{"formula": "trigonal CrSe2Ti(11-20) surface", "sg": "P-3m1", "case": "3.6 Å thick film", "xc": "PBE", "remark": "doubtful: it includes the strain energy of another functional's geometry", "specific surface energy [J m⁻²]": 0.28}
{"formula": "fcc rhodium(0 0 1) surface", "case": "23.0 Å thick film", "xc": "PET-MAD-S 1.6 (machine-learned potential)", "specific surface energy [J m⁻²]": 2.61}
{"formula": "cotunnite-type calcium hydride(0 1 0) surface", "case": "5.4 Å thick film", "xc": "PBE", "specific surface energy [J m⁻²]": 0.66}
{"formula": "orthorhombic NiSi2Zr(1 0 0) surface", "sg": "Pmn2_1", "case": "5.8 Å thick film", "xc": "PBE", "specific surface energy [J m⁻²]": 1.41}
{"formula": "orthorhombic CoCuSi2(0 1 0) surface", "sg": "Pmn2_1", "case": "10.4 Å thick film", "xc": "PBE", "specific surface energy [J m⁻²]": 1.70}
{"formula": "tetragonal As2Pd2Sr(1 0 0) surface", "sg": "P4/nmm", "case": "4.4 Å thick film", "xc": "PET-OMAD-S (machine-learned potential)", "specific surface energy [J m⁻²]": 0.71}
{"formula": "MgSiAs2", "sg": "P3m1", "case": "(11-20) surface, 4.0 Å film", "xc": "PET-OMat-S (machine-learned potential)", "specific surface energy [J m⁻²]": 0.27}
{"formula": "tetragonal niobium arsenide (NbAs)", "sg": "I4_1md", "case": "(1 0 0) surface, 6.9 Å thick film", "xc": "r2SCAN", "remark": "doubtful: it includes the strain energy of another functional's geometry", "specific surface energy [J m⁻²]": 2.34}
{"formula": "rhombohedral NaS2Yb(11-20) surface", "sg": "R-3m", "case": "7.7 Å thick film", "xc": "PBEsol", "specific surface energy [J m⁻²]": 0.89}
{"formula": "trigonal AlB3N4(11-20) surface", "sg": "P3m1", "case": "4.1 Å thick film", "xc": "PBE", "specific surface energy [J m⁻²]": 1.39}
{"formula": "orthorhombic gold(III) sulfide (Au2S3)", "sg": "Fdd2", "case": "(0 1 0) surface, 7.2 Å thick film", "xc": "MACE-MPA-0 (machine-learned potential)", "specific surface energy [J m⁻²]": 0.38}
{"formula": "Mg2HgZnTe4", "sg": "R3m", "case": "(11-20) surface, 6.9 Å film", "xc": "PET-MAD-S 1.6 (machine-learned potential)", "specific surface energy [J m⁻²]": 0.33}
{"formula": "tetragonal nickel(II) sulfide (NiS)", "sg": "P4_2/mmc", "case": "(1 0 1) surface, 5.7 Å thick film", "xc": "PET-OMat-S (machine-learned potential)", "specific surface energy [J m⁻²]": 0.38}
{"formula": "orthorhombic silicon carbide (SiC)", "sg": "Pmma", "case": "(1 0 0) surface, 6.0 Å thick film", "xc": "PBEsol", "specific surface energy [J m⁻²]": 1.99, "observed": "SiC (hexagonal, P63mc): mean surface energy = 3 J/m²"}
{"formula": "monoclinic Mg5O6Zn(1 0 0) surface", "sg": "C2/m", "case": "12.7 Å thick film", "xc": "RPBE", "remark": "doubtful: it includes the strain energy of another functional's geometry", "specific surface energy [J m⁻²]": 0.75}
{"formula": "hexagonal BiPd(11-20) surface", "sg": "P6_3/mmc", "case": "4.3 Å thick film", "xc": "PBEsol", "specific surface energy [J m⁻²]": 0.68}